Computed values

1. Au2Sn3 (No. 167): PET-OMat-S (machine-learned potential) frequency of the lowest Γ-point optical mode (negative values denote imaginary frequencies) 26.62 cm-1
2. Cr2LaP2(101) (No. 139), d_slab = 7.1 Å: HSE03 magnetization M 1.27 μB per atom
3. Cu2O8Ti3 (No. 12), neutral lithium interstitial, relative to the pure elements, supercell of 26 atoms: MACE-MPA-0 (machine-learned potential) (remark: not the ground state) ΔE_f -3.03 eV
4. Y5Si3 (P63/mcm), Na substituting for Y (15-fold site), 1 in 20: r²SCAN substitution energy 1.74 eV
5. H2Np (No. 225), hafnium atom occupying a neptunium lattice site, sublattice concentration 1/16: PBEsol (remark: not the ground state) lattice parameter a 5.114 angstrom, doped-site bond distance d_avg, averaged over the 8 nearest neighbours 2.044 angstrom, change in average atomic volume -1.914 %
6. NaBi2TaO6 (R3): RS-DDH calculated largest energy gap near the Fermi level 4.652 eV, calculated highest occupied to lowest unoccupied eigenvalue gap 4.652 eV
7. F5N2Sb (No. 71), carbon atom occupying a nitrogen lattice site, sublattice concentration 1/8: HSE06+D3 calculated largest energy gap near the Fermi level 3.598 eV, calculated highest occupied to lowest unoccupied eigenvalue gap 3.598 eV, total spin magnetic moment of the cell 1 μ_B
8. LiAg2NbSe4 (P-42m), neutral Nb vacancy, 32-atom cell: PBEsol (remark: doubtful) total spin magnetic moment of the cell 0.197 μ_B, largest local spin magnetic moment μ_spin 0.019 μ_B
9. FeGeO3 clinopyroxene (C2/c), (001) surface, 7.5 Å film: PBEsol specific surface energy 1.15 J/m^2
10. MgSc2Zn (No. 99): r²SCAN density of states within about 0.4 eV of the Fermi energy 0.893 states/eV per atom
11. Au5Zn2 (C2/c): PBEsol (remark: without LO-TO splitting) highest phonon wavenumber at q = 0 (without LO–TO splitting) 174 cm-1
12. Bi6MoO12 (No. 148): HSE06 lattice parameter a 10.47 angstrom, c lattice constant 9.342 angstrom
13. AgAs4Cu3La2 (No. 115), neutral missing arsenic atom (site 3 of 3), simulation box of 30 atoms: r²SCAN mean outward relaxation of the nearest neighbours around the defect -0.329 angstrom, maximum displacement of a host atom from its unrelaxed position 0.898 angstrom
14. Ge2SSnTe2 (No. 156), neutral missing tin atom, relative to the pure elements, supercell of 24 atoms: LDA (remark: doubtful: it includes the strain energy of another functional's geometry) ΔE_f 1.45 eV
15. Al2Ca2O5 (No. 46), rhodium atom occupying an aluminum lattice site (4-fold site), sublattice concentration 1/8: ωB97X (remark: doubtful) calculated largest energy gap near the Fermi level 7.423 eV
16. CaO6V2(110) (No. 15), d_slab = 14.0 Å: BEEF-vdW EA 4.06 eV
17. NbCoGe (Pnma), (001) surface, 14.2 Å film: vdW-DF3-opt2 calculated band gap 0.00 eV
18. RhS4Ti2 (No. 12): r2SCAN-L density of states within about 0.2 eV of the Fermi energy 0.554 states/eV per atom
19. LiAuHg4In2S8 (Pm): PBEsol+D3(BJ) electron effective mass 0.19 m_0
20. Rb3KAu2Sb2 (Pm), Cs substituting for Rb (site 1 of 3), 1 in 12: optB88-vdW (remark: doubtful: it includes the strain energy of another functional's geometry) substitution energy -0.06 eV
21. N8Sc5Y3 (No. 12), phosphorus atom occupying a nitrogen lattice site (site 1 of 4), sublattice concentration 1/16: BEEF-vdW (remark: doubtful: it includes the strain energy of another functional's geometry) substitution energy 2.55 eV
22. Cd5S3Se5Zn3 (No. 156): PBE0 calculated largest energy gap near the Fermi level 2.182 eV, calculated highest occupied to lowest unoccupied eigenvalue gap 2.182 eV
23. AlBiNi2Ti2(110) (No. 122), d_slab = 10.3 Å: HISS+SOC E_vac − E_VBM 4.20 eV
24. Ga3BNP3 (Cm): PBEsol heat of formation -0.31 eV per atom
25. BaMnGa3 (P4/mmm): PBE0 largest local spin magnetic moment μ_spin 3.252 μ_B
26. Ge2Mg2Rh3(10-11) (No. 166), d_slab = 10.9 Å: OFR2 density of states within about 0.2 eV of the Fermi energy 0.524 states/eV per atom
27. RuV7 (No. 229), neutral missing vanadium atom (next to 2 Ru and 6 V), simulation box of 32 atoms: r²SCAN density of states within about 0.4 eV of the Fermi energy 1.220 states/eV per atom
28. Ca2LaMg3(101) (No. 123), d_slab = 11.1 Å: MACE-MPA-0 (machine-learned potential) specific surface energy 0.68 J/m^2
29. Cs2HfLi2Se4 (No. 21), neutral lithium-on-hafnium antisite defect, simulation box of 36 atoms: DD-RSH-CAM total spin magnetic moment of the cell 3 μ_B, largest local spin magnetic moment μ_spin 0.522 μ_B
30. GePd4SnZn2 (No. 123), neutral missing zinc atom (8-fold site), relative to the pure elements, supercell of 32 atoms: PBEsol ΔE_f 0.87 eV
31. Sr2Bi3 (C2/m): r²SCAN density of states within about 0.4 eV of the Fermi energy 0.380 states/eV per atom
32. Rh2Pt7 (P-31m): PET-MAD-S 1.6 (machine-learned potential) elastic stiffness c44 55.60 GPa, polycrystalline Poisson's ratio ν (Hill average) 0.379, aggregate compressional wave velocity V_P 3.961 km s⁻¹, transverse sound velocity v_t of the polycrystalline aggregate 1.751 km s⁻¹, elastic Debye temperature θ_D 238.4 K